At the r2SCAN level, Zr6Al2GaC3 [C2/m] (-2% biaxial strain in the (001) plane) shows a volume of 16.7 Å³ per atom.